cubic RbTaF3 in Pm-3m / PBEsol (remark: doubtful: the cells may be in different spin or electronic states, so their differences needn't come from the stated change) / energy of formation: -1.82 eV per atom
orthorhombic ReTiMo2Te8 in Pmm2 / rVV10 / energy of formation: -0.15 eV per atom
CsNa2P in R-3m / r2SCAN / energy of formation: -0.39 eV per atom
trigonal WVC2 in P31m / PET-OMat-S (machine-learned potential) / energy of formation: 0.07 eV per atom
Sc3InAl2N6 in P3m1 / PET-OMAD-S (machine-learned potential) / energy of formation: -1.40 eV per atom
orthorhombic TaNb2Sb3 in Imm2 / PBEsol / energy of formation: -0.15 eV per atom
rhombohedral LaHBrI in R3m / rVV10 / energy of formation: -1.71 eV per atom
D019 AlZr3 / SG4 / energy of formation: -0.30 eV per atom
hexagonal Lu4C2SSe in P-6m2 / rVV10 / energy of formation: -1.28 eV per atom
tetragonal Zr2Mg in I4/mmm / r2SCAN / energy of formation: -0.01 eV per atom
orthorhombic TiPd5 in Cmmm / HSE06 / energy of formation: -0.60 eV per atom
trigonal Sn4ZrS5Se5 in P3m1 / r²SCAN+D3(BJ) / energy of formation: -0.75 eV per atom
calcite-type zinc carbonate / LDA / energy of formation: -1.87 eV per atom [observed: formation enthalpy -194.2 kcal/mol (precipitated)]
rhombohedral Ca2RuPt3 in R-3m / PET-OMat-S (machine-learned potential) / energy of formation: -0.67 eV per atom
hexagonal Ti4AsSiN2 in P-6m2 / r²SCAN+SOC / energy of formation: -1.35 eV per atom
cubic ScPdZnSn in F-43m / MS-PBEl / energy of formation: -0.62 eV per atom
AlYO3 in P21/m / HSE06 / energy of formation: -2.92 eV per atom [observed: AlYO3 (perovskite, Pnma): formation enthalpy -1813.4 kJ/mol (298 K)]
trigonal CaIn2Ge2 in P-3m1 / SCAN / energy of formation: -0.35 eV per atom
Ca2MgAl2Se6 in P1 / optB86b-vdW (remark: doubtful: it includes the strain energy of another functional's geometry) / energy of formation: -1.23 eV per atom
Mn2AlB2 MAB phase in Cmmm / LAK (remark: doubtful: it includes the strain energy of another functional's geometry) / energy of formation: -0.12 eV per atom
Cu3Sn in Pm-3m / LDA / energy of formation: 0.09 eV per atom [observed: Cu3Sn (ε): formation enthalpy -30 kJ/mol]
tetragonal Ni5SiAs in P4/mmm / r2SCAN / energy of formation: -0.34 eV per atom
monoclinic thionyl chloride (SOCl2) in P21/m / r²SCAN+D3(BJ)-ATM / energy of formation: -0.71 eV per atom
monoclinic InGaY4P6 in Cm / MS0 (remark: doubtful: it includes the strain energy of another functional's geometry) / energy of formation: -0.97 eV per atom
monoclinic BaSrGeSe4 in Pm / PET-OMAD-S (machine-learned potential) / energy of formation: -1.31 eV per atom
TiV3In2C2 in P3m1 / MS0 / energy of formation: -0.45 eV per atom
cubic W6SiAs in Pm-3 / LAK / energy of formation: 0.26 eV per atom
cubic Sr2AuCu in Fm-3m / r2SCAN / energy of formation: -0.33 eV per atom
orthorhombic HgMg3Te2Se2 in Cmm2 / MACE-MPA-0 (machine-learned potential) / energy of formation: -0.84 eV per atom
LiAg2NbSe4 in P-42m / optB88-vdW / energy of formation: -0.60 eV per atom
Ti2InB2 in Cmmm / r²SCAN+SOC / energy of formation: -0.70 eV per atom
rhombohedral MgAl2B6 in R-3m / BEEF-vdW / energy of formation: -0.11 eV per atom